First-principles data

| crystal | system | method | remark | surface stress along the 6.02 Å cell edge (tensile positive) [N/m] | in-plane surface stress normal to the 6.02 Å lattice vector (positive = tensile) [N/m] | magnitude of the shear component of the surface stress along the 6.02 Å axis [N/m] |
|---|---|---|---|---|---|---|
| a free-standing (110) film of 10 cation layers cut from rock salt (Fm-3m) ZnO | 2×2 cell, with 3 H2O taken up on each face per 51 Å² cell | r²SCAN+rVV10 | not checked against measurements | -1.98 | -1.21 | 0.15 |